Computed values

At the ωB97X-D3(BJ) level, an intermediate in the gas-phase ligand-exchange reaction PtF6 + SiH2I2 → PtF5I + SiH2FI (triplet, whose only reacting bonds are the old Pt-F and the new Si-F) shows a Si–F distance (bond formed in the reaction) of 1.69 Å and a Mayer bond order for the silicon–fluorine bond established in the course of the reaction of 0.80.
At the r2SCAN ΔSCF on r2SCAN+rVV10 geometries level, a surface Ge atom (bonded to 3 Ge, and to Si of the adsorbate; 0.1 Å above the adsorbate-free surface's top heavy atom) beside the adsorbed product of the step Ge-H* + SiH(NMe2)3 → Ge-SiH(NMe2)2* + HNMe2 on Ge(100)-(2×1) with two H atoms per dimer, one at each end (0.78 nm⁻² coverage) (remark: its lab check passed, but had no case like this; a 3p hole stands in for the 3d one; the product may have lower forms) shows a Ge 3d5/2 binding energy (referenced to the vacuum level of the adsorbate-free surface, calibrated to one measured line) of 33.52 eV, a Ge 3d5/2 relative binding energy (substrate line set to zero) of -0.14 eV, an initial-state component of the Ge 3d5/2 binding energy shift with respect to the substrate line of -0.22 eV and a final-state contribution to the Ge 3d5/2 core-level shift relative to the substrate peak of 0.08 eV.
At the ωB97M-V/SMD//B3LYP-D4 with no outer waters level, aqueous [Ag(SO4)(OH)]²⁻ (linear, singlet, ligand bound by 1 sulfuryl O; ligand, in any protonation state: sulfate) shows a highest occupied orbital eigenvalue ε_H of -8.996 eV, an E_LUMO (possibly a diffuse state) of 0.783 eV, a solvation free energy (continuum model) of -859.1 kJ mol⁻¹ and a dipole moment in the center-of-mass frame of 9.68 D.
According to DFT-LDA, zinc blende ZnS with Mg on 16.7% of the cation sites (stress-free, one quasi-random Zn40Mg8S48 cell) (remark: not checked against measurements) has a total energy relative to the wurtzite structure of -3.6 meV per formula unit.
According to GGA-PBEsol, IrO2 (P42/mnm) (rutile-type structure, in shear on (110) along [001], other stresses relaxed) (remark: the same calculation in r2SCAN missed its lab check; in r2SCAN an instability sets in before the peak) has a theoretical strength in shear τ_th (first local maximum of the Cauchy stress) of 30.7 GPa.
At the PBEsol on HSE06 geometries level, Ca on Ga's site next to Zr on Ga's site in beta-Ga2O3 (C2/m) (charge +1, spin 1/2, on the Ga site with 6 O at a mean 2.00 Å and the Ga site with 6 O at a mean 2.00 Å, about C1 symmetry, nucleus: Ga with 6 O at 1.93 to 2.07 Å, 2.07 Å from the atom with the most spin) shows a ⁶⁹Ga quadrupole coupling constant of 10.2 MHz and a net spin within the atom's Voronoi cell of -0.004 electrons.
According to binary-encounter-Bethe (BEB) theory on G0W0 levels//ωB97X-D3(BJ), gaseous AlMe(NiPr2) (name: (diisopropylamido)(methyl)aluminium) (remark: not checked against measurements) has an incident electron energy at maximum ionization cross section of 69 eV.
According to r2SCAN+rVV10 on rev-vdW-DF2 geometries, an ordered monolayer of the thiol C12H10S (R-SH → RS* + H*, R = biphenyl-4-yl, H* on a surface anion) on bare GaN(10-10) surface (remark: this kind of calculation missed its lab check) has a surface coverage that minimizes the energy per molecule (out of 2.43, 3.04 and 4.06) of 2.43 molecules/nm².
At the r²SCAN level, B at the coincidence-lattice interface between Cu(111) and Si-terminated 3C-SiC(111) (one impurity atom per 0.72 nm², near-coincidence match of 13:9 surface cells, in-plane rotation 13.9°, misfit accommodated by straining SiC -1.4% and -1.4%) (remark: not checked against measurements; an idealized interface, with no sites tried inside the SiC; the conductor would break within itself first) shows a free-surface segregation energy from an interstitial site in bulk Cu (negative if bound), solute on the Cu fracture surface of -0.34 eV.
At the r2SCAN+rVV10 level, an MFM capacitor at V = 0 (film: Pca21 Hf0.5Zr0.5O2 (001), both electrodes: TiN (111) with Ti termination) (8 cation planes thick, ordered alloy, rock-salt TiN strained to fit the film, abrupt single-domain model, polarization counted from cubic fluorite, with Ta in place of all the outermost cations and 1/2 O added for each outermost cation at its top interface, polarized toward the top interface, at the interface that the polarization points toward) (remark: not checked against measurements) shows an areal density of O(film)–Ti(electrode) contacts of 21.5 per nm², a d_min(O_film–Ti_electrode) of 1.99 Å, an interatomic distance averaged over O(film)···Ti(electrode) contacts of 2.15 Å, an areal density of Ta(film)–Ti(electrode) contacts of 26.5 per nm², a d_min(Ta_film–Ti_electrode) of 2.67 Å and an interatomic distance averaged over Ta(film)···Ti(electrode) contacts of 3.12 Å.
According to LAK ΔSCF on r2SCAN geometries, an In atom (neighbours O at 2.03, 2.24, 2.28, 2.33 and 2.33 Å; H at 1.86 Å; nearest metal Ga at 3.15 Å; 1.86 Å from the defect) at interstitial H (charge -1; as H on metal; nearest metals In at 1.9 Å, In at 1.9 Å, Ga at 3.2 Å, Ga at 3.3 Å and Ga at 3.3 Å) in amorphous oxide with a metal composition of In:Ga:Zn = 3:1:1 (remark: not checked against measurements; a learned potential made the glass; usually not the lowest form at this charge; without the cell's charged background, about 0.2 eV higher per unit of positive charge) has an In 3d XPS binding energy shift vs. the mean over In atoms in the defect-free film of 0.01 eV.
At the rev-vdW-DF2 with HSE06 band edges level, Ag on Si's site in HfSiO4 (I41/amd) (with the pure elements as reservoirs) (remark: not converged with the cell's size; not checked against measurements) shows an energy of defect formation with the Fermi level at the gap centre of 10.64 eV and a ground-state defect charge for E_F − E_V = E_g/2 of -2 e.
At the DD-RSH-CAM level, a substitutional boron impurity at the magnesium site (BMg) in Zn3MgSe4 (#215) (alloy with ordered site occupancies) (remark: a charge may not be stable; this method missed its lab check) shows an E(−1/+1) - E_VBM of 3.27 eV and an E_CBM - E(−1/+1) of 0.11 eV.
At the r²SCAN level, a Ga atom (bonded to 5 O; 3.97 Å from the defect) at an O vacancy with one H 3.2 Å away (charge -1; as H on metal; the missing O was bonded to 3 Ga; the metals nearest to the vacant site are Ga at 1.6 Å, In at 1.8 Å, Ga at 2.1 Å, Ga at 3.1 Å and Ga at 3.4 Å) in indium gallium oxide (amorphous, 1 In per 5 Ga) (remark: not checked against measurements; a learned potential made the glass; metals trap two of the electrons, and in HSE06 such forms are almost never as stable as charge +1; without the cell's charged background, about 0.2 eV higher per unit of positive charge; with the core hole its sign may differ) shows an initial-state Ga 1s core-level binding energy shift relative to the Ga average in the defect-free film of 0.08 eV and a Ga 1s binding energy shift without final-state effects, relative to the same atom in the absence of the defect of -0.18 eV.
At the HSE06 ΔSCF on r2SCAN geometries level, Be on Si's site next to F on C's site in 4H-SiC (P63mc) (4H polytype, charge -1, on the C site with 4 Si at 1.89 Å and the Si site with 4 C at 1.89 to 1.90 Å, atom: Si with 1 F at 1.67 Å and 3 C at 1.83 to 1.86 Å, 1.7 Å from the defect) (remark: such values missed their lab check; the frozen core may make Si's shifts 10 to 20% too large) shows a Si 2p core-level shift relative to the same site in the perfect crystal of 0.65 eV and a Si 2p XPS chemical shift vs. the mean of all silicon sites in the defect-free crystal of 0.63 eV.
According to r2SCAN+rVV10//rev-vdW-DF2, the reaction Al(dmap)Cl* → Al(dmap)* + Cl* on Al/Cu-terminated η2-CuAl(001) (axes b < c < a) (dmap: 1-dimethylamino-2-propoxide) (remark: the same calculation in rev-vdW-DF2 missed its lab check; the saddle has no imaginary mode on a rigid slab) has an activation energy (E_a) relative to the adsorbed reactant state of 0.47 eV.